surface reaction cyclo[C(CH(CH₃)₂)CH₂CH₂CH(CH₃)CHCH](a) → cyclo[C(CH(CH₃)₂)CH₂CH₂C(CH₃)CHCH](a) + H(a) on the Ru(101̄1) facet; RPBE//rev-vdW-DF2; forward activation barrier from the adsorbed reactant: 0.19 eV
reaction Mo(cyclo[CCHCHCHCH])(Cp)* → Mo(Cp)* + cyclo[CCHCHCHCH]* on Mo(110); RPBE//rev-vdW-DF2; forward activation barrier from the adsorbed reactant: 0.70 eV